Simulation summary

Task: estimate the HSE06 result for Be5Al6O14 in P1.
Answer: computed Eg 7.6 eV